Calculated properties

compound	space group	system	functional	remark	highest power factor over relaxation time (300 K) [×10¹⁰ W/(m K² s)]	highest power factor over relaxation time (600 K) [×10¹⁰ W/(m K² s)]	highest power factor over relaxation time (900 K) [×10¹⁰ W/(m K² s)]
vacancy-ordered double perovskite rubidium hexaiodoplatinate	-	holes in the valence band	r2SCAN+SOC	The undoped crystal's own electrons and holes change the coefficient by 10 μV/K or more up to 10¹⁹ per cm³ at 600 K and up to 10²⁰ at 900 K, and the second set's often at heavier doping and lower temperature too. Those values, of which some even have their sign reversed, hang on the gap, and on giving electrons and holes the same relaxation time. r2SCAN usually makes a gap too narrow. HSE06 gives these bands a gap of 0.91 eV	11	30	41
Cu2ZnSiSe2S2	#5	holes in the valence band	r2SCAN+SOC	-	18	47	66